DFT results

According to r2SCAN+rVV10, NF3 on GaN(0001) terminated by a 3:1 mix of NH2 and NH3 on the top Ga atoms (molecular adsorption, coverage 0.95 nm⁻²) (remark: not checked against measurements; the slab has an unscreened polarization field) has an adsorption energy (negative if bound) of -0.20 eV.

At the RPBE//rev-vdW-DF2 level, the SiH2I2 adsorbate on the CoSi(100) slab with mixed Co–Si termination and a pre-existing I adlayer of 5.1 atoms/nm² (slab cell with a surface area of 1.17 nm²) (remark: the same calculation in rev-vdW-DF2 missed its lab check on clean surfaces; it may split as it lands; the search may have missed a lower arrangement of the layer) shows an adsorption energy E_ads (negative = bound) of 0.24 eV.

At the rev-vdW-DF2//r2SCAN+rVV10 level, MeOH adsorbed on fluorinated bixbyite Y2O3(111), with 9.3 F per nm² (molecular adsorption, coverage 0.52 nm⁻²) (remark: not checked against measurements; one of several forms of this termination) shows an adsorption energy (negative if bound) of -0.85 eV.

According to RPBE//rev-vdW-DF2, Si3H8 adsorbed on Si-terminated NiSi2(111) precovered with 15.6 Ni per nm² (slab cell with a surface area of 1.15 nm²) (remark: the same calculation in rev-vdW-DF2 missed its lab check on clean surfaces; an adsorbate has partly split; it may split as it lands) has an adsorption energy E_ads (negative = bound) of -1.79 eV.

According to rev-vdW-DF2//r2SCAN+rVV10, Si2Cl6 on clean AlN(10-10) (molecular adsorption, coverage 1.08 nm⁻²) (remark: not checked against measurements; at best metastable, as a reacted form is lower in r2SCAN+rVV10) has an adsorption energy (negative if bound) of -0.99 eV.

At the r2SCAN+rVV10//rev-vdW-DF2 level, the CH3/CoAl(110) adsorption system (Al/Co-terminated, 6.6 CO/nm² preadsorbed) (slab cell with a surface area of 0.91 nm²) (remark: the same calculation in rev-vdW-DF2 missed its lab check on clean surfaces; the slab's lower magnetic state isn't used) shows an adsorption energy E_ads (negative = bound) of -2.05 eV and a change in adsorbate binding energy from the clean surface (positive = weakened, negative = strengthened) of 0.27 eV.

According to RPBE//rev-vdW-DF2, CH3CH2CH3 adsorbed on the Ir(100) surface (remark: the same calculation in rev-vdW-DF2 missed its lab check) has an adsorption energy E_ads (negative = bound) of 0.21 eV and a formation energy (reference species: CH4(g), H2(g)) of 1.81 eV.

At the optB88-vdW//rev-vdW-DF2 level, CH3 adsorption on Al-terminated θ-phase CuAl2(001) bearing 2.2 preadsorbed 1-dimethylamino-2-propoxide ligands per nm² (1.83 nm² cell, dmap: 1-dimethylamino-2-propoxide) (remark: the same calculation in rev-vdW-DF2 missed its lab check on clean surfaces; the surface itself rearranges) shows an adsorption energy E_ads (negative = bound) of -2.25 eV.

At the rev-vdW-DF2 level, atomic I adsorbed on Ru(0001) precovered with 2.9 PF3 per nm² (1.02 nm² cell) (remark: this method missed its lab check on clean surfaces) shows an adsorption energy E_ads (negative = bound) of -3.70 eV and a change in adsorbate binding energy from the clean surface (positive = weakened, negative = strengthened) of 0.00 eV.

At the RPBE//rev-vdW-DF2 level, SiH3CH3 adsorbed on Si-terminated Mo3Si(110) precovered with 11.1 C per nm² (slab cell with a surface area of 1.35 nm²) (remark: the same calculation in rev-vdW-DF2 missed its lab check on clean surfaces; the surface itself rearranges; the layer rearranges into a lower form than its reference; an adsorbed state may be short-lived; it may split as it lands; the layer has a lower arrangement that the search missed; may include a further rebuilding of the surface) shows an adsorption energy E_ads (negative = bound) of 0.15 eV.

According to HSE06-D3//r2SCAN+rVV10, CF2 adsorption complex on hydroxylated α-Al2O3(1-102) (4.1 terminal OH/nm², 4.1 bridging OH/nm²) (molecular adsorption, coverage 0.82 nm⁻²) (remark: not checked against measurements; at best metastable, as a reacted form is lower in r2SCAN+rVV10) has an adsorption energy (negative if bound) of -1.68 eV.

According to rev-vdW-DF2, the CH3NCHC(CH2)OH adsorbate on a Ni/Si-terminated NiSi(010) slab (bulk axes b < a < c) (remark: this method missed its lab check) has an adsorption energy E_ads (negative = bound) of -2.71 eV and a reaction energy of formation from gaseous CH4, H2O, NH3 and H2 of 3.11 eV.

At the HSE06-D3//r2SCAN+rVV10 level, methanol on the bare GaP(110) surface (molecular adsorption, coverage 0.80 nm⁻²) (remark: the same calculation in r2SCAN+rVV10 missed its lab check) shows an adsorption energy (negative if bound) of -1.09 eV.

At the rev-vdW-DF2 level, RuCp2/Au(111) (clean surface) (molecular adsorption, coverage 0.86 nm⁻²) (remark: the same calculation in r2SCAN+rVV10 missed its lab check; the real surface's reconstruction is left out) shows an adsorption energy (negative if bound) of -0.60 eV.

According to ωB97M-V//r2SCAN+rVV10, B2H6 on clean In0.5Ga0.5As(110) (molecular adsorption, coverage 0.69 nm⁻²) (remark: the same calculation in r2SCAN+rVV10 missed its lab check; the alloy is an ordered stand-in) has an adsorption energy (negative if bound) of -0.40 eV.

According to rev-vdW-DF2//r2SCAN+rVV10, HfCp(NMe2)3 adsorbed on α-cristobalite SiO2(101) with 4.9 F per nm² (molecular adsorption, coverage 0.61 nm⁻²) (remark: not checked against measurements) has an adsorption energy (negative if bound) of -0.52 eV.